Formula	Case	Functional	Remark	Result
adsorbed P(CH3)3 on Al/Cu-terminated θ-CuAl2(101)	supercell area of 1.41 nm²	RPBE//rev-vdW-DF2	not checked against measurements; the surface itself rearranges; at best metastable in rev-vdW-DF2; a forced packing, past saturation	mean adsorption energy per adsorbate at 4.3 per nm² (negative values mean binding) 0.83 eV
cod adlayer on Ir(100)	1.19 nm² cell, cod: 1,5-cyclooctadiene	r2SCAN+rVV10//rev-vdW-DF2	not checked against measurements	mean adsorption energy per adsorbate at 0.8 per nm² (negative values mean binding) -3.30 eV; mean adsorption energy per adsorbate at 1.7 per nm² (negative values mean binding) -3.25 eV; mean adsorption energy per adsorbate at 3.4 per nm² (negative values mean binding) -2.43 eV
an adlayer of C2H4 on Rh(100)	1.16 nm² cell	optB88-vdW//rev-vdW-DF2	at best metastable in rev-vdW-DF2; a forced packing, past saturation	mean adsorption energy per adsorbate at 7.7 per nm² (negative values mean binding) -0.38 eV
an adlayer of CO on Al/Ru-terminated RuAl(110)	1.01 nm² cell	r2SCAN+rVV10//rev-vdW-DF2	not checked against measurements; the slab's lower magnetic state isn't used	mean adsorption energy per adsorbate at 1.0 per nm² (negative values mean binding) -2.42 eV; mean adsorption energy per adsorbate at 3.9 per nm² (negative values mean binding) -2.49 eV; mean adsorption energy per adsorbate at 5.9 per nm² (negative values mean binding) -2.49 eV; mean adsorption energy per adsorbate at 7.9 per nm² (negative values mean binding) -2.46 eV; mean adsorption energy per adsorbate at 8.9 per nm² (negative values mean binding) -2.32 eV; mean adsorption energy per adsorbate at 9.9 per nm² (negative values mean binding) -2.20 eV
N(CH3)3 adsorbed on the η2-phase CuAl (001) surface, Al/Cu-terminated, in the b < c < a cell setting	supercell area of 1.23 nm²	optB88-vdW//rev-vdW-DF2	not checked against measurements	mean adsorption energy per adsorbate at 0.8 per nm² (negative values mean binding) -1.31 eV; mean adsorption energy per adsorbate at 1.6 per nm² (negative values mean binding) -1.27 eV; mean adsorption energy per adsorbate at 2.4 per nm² (negative values mean binding) -1.20 eV